formula; symmetry; system; theory; remark; result
SrAuIn4; Cmcm; -; DFT (r2SCAN); -; "electric field gradient Vzz at Au 2.68 ×10²¹ V/m²; asymmetry parameter η of the Au EFG tensor 0.49"
CdSe3Zn2; Cc; -; r2SCAN+rVV10; -; "RMS atomic displacement (Cd, a axis, 298 K) 0.130 Å; r.m.s. amplitude of vibration of cadmium parallel to the b axis at 298 K 0.129 Å; rms thermal displacement of Cd atoms parallel to c at 298 K 0.133 Å; RMS atomic displacement (Zn, a axis, 298 K) 0.119 Å; r.m.s. amplitude of vibration of zinc parallel to the b axis at 298 K 0.118 Å; rms thermal displacement of Zn atoms parallel to c at 298 K 0.119 Å"
Cu2Au4Ga; I4/mmm; 197Au Mössbauer spectrum; DFT (r2SCAN); -; "electric quadrupole splitting at the gold nucleus 1.65 mm/s; electric field gradient Vzz at Au 14.2 ×10²¹ V/m²; asymmetry parameter η of the Au EFG tensor 0.76"
Ga3IrLa8; P6_3mc; -; DFT (r2SCAN); -; "electric field gradient Vzz at Ir 23.8 ×10²¹ V/m²; asymmetry parameter η of the Ir EFG tensor 0.00; modulus of the iridium nuclear quadrupole coupling e²Qq/h 469 MHz; highest ν_NQR(Ir) 235 MHz"
alpha-O3SiSr; -; free holes; HSE06 with spin–orbit coupling; The holes are so heavy that they may hop rather than move in bands, which the calculation assumes; peak relaxation-time-normalized power factor at room temperature 9.1 ×10¹⁰ W/(m K² s)
AsIrS; Pca2_1; -; DFT (r2SCAN); -; "electric field gradient Vzz at Ir -5.34 ×10²¹ V/m²; asymmetry parameter η of the Ir EFG tensor 0.16; modulus of the iridium nuclear quadrupole coupling e²Qq/h 105 MHz; highest ν_NQR(Ir) 52.9 MHz"
Ti2VZn; P4/mmm; -; r2SCAN with spin–orbit coupling; -; magnetocrystalline energy 0.029 meV per magnetic atom
Co2NiTi3; P-3m1; -; r2SCAN with spin–orbit coupling; -; "anisotropy constant K -0.046 MJ/m³; magnetocrystalline energy -0.0077 meV per magnetic atom"
BiMnO3; Pnma; -; r2SCAN+U; -; "modulus of the manganese nuclear quadrupole coupling e²Qq/h 7.34 MHz; highest ν_NQR(Mn) 2.05 MHz"
As2IrLa; R-3m; 193Ir Mössbauer resonance; DFT (r2SCAN); -; "electric quadrupole splitting at the iridium nucleus 0.70 mm/s; electric field gradient Vzz at Ir 4.56 ×10²¹ V/m²; asymmetry parameter η of the Ir EFG tensor 0.00"
AuCNb3; Cmcm; 197Au Mössbauer resonance; DFT (r2SCAN); -; "electric quadrupole splitting at the gold nucleus 3.22 mm/s; electric field gradient Vzz at Au 28.0 ×10²¹ V/m²; asymmetry parameter η of the Au EFG tensor 0.73"
LaTa3O9; P21/m; holes; r2SCAN with spin–orbit coupling; -; "peak relaxation-time-normalized power factor at room temperature 15 ×10¹⁰ W/(m K² s); peak relaxation-time-normalized power factor at 600 K 19 ×10¹⁰ W/(m K² s); peak relaxation-time-normalized power factor at 900 K 20 ×10¹⁰ W/(m K² s)"
alpha-quartz O2Si; -; F–N complex (F(O)–N(O)); hybrid DFT (HSE06); F_O–N_O(0) is lower with its parts further apart; complex binding energy for EF = Ev + Eg/2 (energy released on pairing) 1.58 eV
Bi14Mo5O36; C2; free holes; hybrid DFT (HSE06); The holes are so heavy that they may hop rather than move in bands, which the calculation assumes; "peak relaxation-time-normalized power factor at room temperature 3.6 ×10¹⁰ W/(m K² s); peak relaxation-time-normalized power factor at 600 K 4.8 ×10¹⁰ W/(m K² s)"
C24H24I2S2Si2; P-1; -; r2SCAN+rVV10 shifted to the HSE06 gap; -; α_direct at λ = 589 nm 12 per μm
CoGa2Hf3Zr3; P-62m; -; DFT (r2SCAN); -; "magnetic ordering (Curie) temperature 9.2 K; paramagnetic Curie–Weiss temperature 10 K"